Computed values

PET-OMAD-S (machine-learned potential) run on AuAg2Sn [#12] finished: volume = 18.3 Å³ per atom
DFT-r2SCAN run on Au4In7Sb [P-43m] finished: volume = 24.1 Å³ per atom
MS-B86bl run on PdAuNiIn [#47] finished: volume = 15.4 Å³ per atom
optPBE-vdW run on CrAlS3 [#36] finished: volume = 19.9 Å³ per atom
DFT-HSE06 run on LaPdP [P63/mmc] finished: volume = 20.9 Å³ per atom
DFT-HSE06 run on BaRh2GaAs [#107], -1% biaxial strain parallel to (100) finished: volume = 20.8 Å³ per atom
DFT-r2SCAN run on MgZn4S4Se [#160], +2% biaxial strain parallel to (0001) finished: volume = 21.4 Å³ per atom
BEEF-vdW run on Y2ZrScP2 [#71] finished: volume = 20.8 Å³ per atom